Simulation summary

Within PBE, In₄Ga₂P₃As₃ (Cm) ((001) biaxial strain, ε∥ = -1.5%, ε⊥ = 0) is found to have a strain energy of 5.269 meV/atom and a direction-averaged in-plane stress σip (positive for tension) of -2.212 GPa.
Within MACE-MPA-0+D3(BJ) (machine-learned potential), GaAl₃O₆ (R3̄) (+1% (0001) biaxial strain) is found to have a strain energy of 3.110 meV/atom and a direction-averaged in-plane stress σip (positive for tension) of 5.168 GPa.
Within PBE, alpha-germanium(II) telluride (R3m) (+0.75% (0001) biaxial strain) is found to have a strain energy of 0.843 meV/atom and a direction-averaged in-plane stress σip (positive for tension) of 0.634 GPa.
Within PET-OMAD-S (machine-learned potential), SnSi₄Ge₅ (I4̄m2) ((001) biaxial strain, ε∥ = +3%, ε⊥ = 0) is found to have a strain energy of 18.57 meV/atom and a direction-averaged in-plane stress σip (positive for tension) of 4.127 GPa.